Computed values

[PET-OMat-S+D3(BJ) (machine-learned potential)] Na2PtS2 (Immm), (010) surface, 13.2 Å film: γ_surf = 0.65 J m⁻²